Computed values

SiO₂ (P6₃22), applied [112̄0]–[11̄00] shear of +3.38% by PBEsol → lowest Γ-point phonon frequency excluding acoustic modes (imaginary reported as negative) 14.81 cm⁻¹, long-wavelength refractive index n∞ averaged over polarisation directions 1.478 [experimental value: unstrained SiO2 (amorphous, fused silica): refractive index = 1.484 (at 313.2 nm)]
WAs2 (C2/m), -1% biaxial strain in the (001) plane by PBEsol → lowest Γ-point phonon frequency excluding acoustic modes (imaginary reported as negative) 121.5 cm⁻¹